Q: What does DFT-r2SCAN give for MgAg2Au2Ga in Pmc21?
A: The mean Bader effective charge Q_B of Mg is 1.61 e, the mean Bader effective charge Q_B of Ag is 0.04 e, the mean Bader effective charge Q_B of Au is -1.07 e and the mean Bader effective charge Q_B of Ga is 0.46 e.

Q: What does DFT-r2SCAN give for Y2MnGe2 in C2/m?
A: The mean Bader effective charge Q_B of Y is 1.55 e, the mean Bader effective charge Q_B of Mn is 0.10 e and the mean Bader effective charge Q_B of Ge is -1.59 e.

Q: What does r²SCAN+rVV10 give for Cs2Bi2ZnSe5 in Pnma?
A: The mean Bader effective charge Q_B of Cs is 0.79 e, the mean Bader effective charge Q_B of Bi is 1.18 e, the mean Bader effective charge Q_B of Zn is 0.78 e and the mean Bader effective charge Q_B of Se is -0.94 e.

Task: estimate the DFT-r2SCAN result for CeNi2 in Fd-3m.
Answer: mean Bader effective charge Q_B of Ce 1.07 e and mean Bader effective charge Q_B of Ni -0.53 e

Task: estimate the DFT-r2SCAN result for YFeSi3 in I4mm.
Answer: mean Bader effective charge Q_B of Y 1.70 e, mean Bader effective charge Q_B of Fe -1.01 e and mean Bader effective charge Q_B of Si -0.23 e

Q: What does r²SCAN+rVV10 give for Ba3Au2Sb2 in C2/m?
A: The mean Bader effective charge Q_B of Ba is 1.29 e, the mean Bader effective charge Q_B of Au is -0.81 e and the mean Bader effective charge Q_B of Sb is -1.12 e.

Task: estimate the r²SCAN+rVV10 result for Ag4CuSe4 in P1.
Answer: mean Bader effective charge Q_B of Ag 0.34 e, mean Bader effective charge Q_B of Cu 0.49 e and mean Bader effective charge Q_B of Se -0.46 e

Q: What does r²SCAN+rVV10 give for FrBiSe2 in R-3m?
A: The mean Bader effective charge Q_B of Fr is 0.77 e, the mean Bader effective charge Q_B of Bi is 1.19 e and the mean Bader effective charge Q_B of Se is -0.98 e.

Task: estimate the DFT-r2SCAN result for Cu2ZrGa in Fm-3m.
Answer: mean Bader effective charge Q_B of Cu -0.63 e, mean Bader effective charge Q_B of Zr 1.48 e and mean Bader effective charge Q_B of Ga -0.22 e

Task: estimate the DFT-r2SCAN result for Pd3SbAs in C2/m.
Answer: mean Bader effective charge Q_B of Pd -0.19 e, mean Bader effective charge Q_B of Sb 0.51 e and mean Bader effective charge Q_B of As 0.07 e

Task: estimate the DFT-r2SCAN result for SrZrTeO6 in P-31c.
Answer: mean Bader effective charge Q_B of Sr 1.71 e, mean Bader effective charge Q_B of Zr 2.68 e, mean Bader effective charge Q_B of Te 3.44 e and mean Bader effective charge Q_B of O -1.30 e

Task: estimate the DFT-r2SCAN result for Au6ZnGa2 in C2/m.
Answer: mean Bader effective charge Q_B of Au -0.34 e, mean Bader effective charge Q_B of Zn 0.60 e and mean Bader effective charge Q_B of Ga 0.72 e

Q: What does DFT-r2SCAN give for NaBaP3O9 in P212121?
A: The mean Bader effective charge Q_B of Na is 0.91 e, the mean Bader effective charge Q_B of Ba is 1.72 e, the mean Bader effective charge Q_B of P is 3.85 e and the mean Bader effective charge Q_B of O is -1.58 e.

Task: estimate the DFT-r2SCAN result for La8Ag2Al in C2/m.
Answer: mean Bader effective charge Q_B of La 0.56 e, mean Bader effective charge Q_B of Ag -1.37 e and mean Bader effective charge Q_B of Al -1.71 e

Q: What does DFT-r2SCAN give for Sc3Mo4 in I4/mmm?
A: The mean Bader effective charge Q_B of Sc is 1.21 e and the mean Bader effective charge Q_B of Mo is -0.91 e.

Q: What does DFT-r2SCAN give for TiNbV in P4/nmm?
A: The mean Bader effective charge Q_B of Ti is 0.80 e, the mean Bader effective charge Q_B of Nb is -0.51 e and the mean Bader effective charge Q_B of V is -0.29 e.